Simulation summary

HSE06 ΔSCF on r2SCAN geometries predicts that an In atom (with a share of the trapped electrons; neighbours O at 2.08, 2.22, 2.26, 2.45 and 2.46 Å; nearest metal Zn at 2.58 Å; 4.91 Å from the defect) at interstitial H (charge -1; as a hydroxyl; nearest metals Zn at 2.4 Å, Ga at 2.4 Å, Zn at 2.4 Å, Zn at 2.7 Å and Ga at 3.1 Å) in amorphous In-Ga-Zn oxide (In:Ga:Zn = 2:1:3) (remark: not checked against measurements; a learned potential made the glass; it may ionize in a larger cell; metals trap two of the electrons, and in HSE06 such forms are almost never as stable as charge +1; without the cell's charged background, about 0.2 eV higher per unit of positive charge) has a core-electron binding energy shift ΔCEBE of In 3d from the In mean in the defect-free film of -1.22 eV. LAK ΔSCF on r2SCAN geometries predicts that an In atom (neighbours O at 2.02, 2.28, 2.31, 2.35 and 2.55 Å; H at 1.72 Å; nearest metal In at 3.27 Å; 1.72 Å from the defect) at an O vacancy holding one H (charge -1; as H on metal; the missing O was bonded to 3 In and 1 Ga; nearest metals Ga at 1.7 Å, In at 1.9 Å, In at 2.4 Å, In at 2.5 Å and In at 3.6 Å) in a-InGaO (In:Ga = 3:1) (remark: not checked against measurements; a learned potential made the glass; it may ionize in a larger cell; metals trap two of the electrons, and in HSE06 such forms are almost never as stable as charge +1; without the cell's charged background, about 0.2 eV higher per unit of positive charge) has a core-electron binding energy shift ΔCEBE of In 3d from the In mean in the defect-free film of 0.02 eV.